formula, system, method, remark, H − H(separated reactants) at 298 K [kJ/mol]
the product complex of the gas-phase ligand exchange WO2Cl2 + Al(CH3)3 → WO2(CH3)Cl + Al(CH3)2Cl, singlet, PBE0-D3(BJ)//ωB97X-D3(BJ), not checked against measurements, -161.3